Task: estimate the ωB97X-D3(BJ) result for gaseous InH2(PH3)⁺ (singlet, cation of: dihydrido(phosphine)indium).
Answer: distance from central In to ligand H 1.675 Å, indium–phosphorus distance 2.669 Å, H-In-H bond angle 151 deg and H–In–P interatomic angle 104 deg

Task: estimate the ωB97X-D3(BJ) result for the gas-phase ligand exchange InCl3 + SiH2Cl2 → InHCl2 + SiHCl3.
Answer: new In–H bond length in the first product 1.69 Å, In–H Mayer bond order in the first product (new bond) 0.95, net atomic charge of In in the first product by Hirshfeld partitioning 0.62 e, length of the new silicon–chlorine bond in the second reaction product 2.03 Å, Mayer bond order of the new Si-Cl bond in the second product 1.22 and Hirshfeld atomic charge of Si in the second reaction product 0.35 e

Task: estimate the ωB97X-D3(BJ) result for gaseous InH(NH2)⁻ (singlet, anion of: amidohydridoindium) (remark: a structure keeps a stray imaginary mode).
Answer: distance from central In to ligand H 1.896 Å, indium–nitrogen distance 2.135 Å and H–In–N interatomic angle 92 deg

Task: estimate the ωB97X-D3(BJ) result for gaseous InH2(NHtBu)⁻ (doublet, anion of: (tert-butylamido)dihydridoindium).
Answer: distance from central In to ligand H 1.789 Å, indium–nitrogen distance 2.145 Å, H-In-H bond angle 113 deg, minimum H-In-N angle 102 deg and largest ∠H–In–N 109 deg